When Fe3Zn2B (P4132) (double counting: fixed, kelvin: 600) is calculated with r²SCAN+DMFT at 600 K with a fixed double counting, paramagnetic, the PM-state E_gap (DMFT) is 0.0 eV.